First-principles data

According to PBEsol, ordered Ru3Al2Si0.5Ge0.5 (C2/m, monoclinic) (+1% uniaxial strain along [100]) has a volume per atom of 13 Å³/atom.